formula & system & functional & remark & shortest nonbonded distance from adsorbate F to surface Cl [Å] & largest change in C-F bond length on adsorption [Å] \\
\hline
CF4 adsorption complex on Si0.5Ge0.5(100)-(2x1) at an chlorine coverage of one atom per dimer atom & adsorbed without dissociation, 0.82/nm² & r2SCAN+rVV10 & one random arrangement of the alloy & 3.21 & -0.001 \\